Crystal & Space group & System & Theory & Result \\
\hline
InGa₃As₄ & #38 & - & DFT (PBEsol) & volume 24.0 Å³ per atom \\
VCuN & P4/nmm & at 12 GPa & DFT (PBEsol) & density of states within about 0.2 eV of the Fermi level 0.506 states/eV per atom \\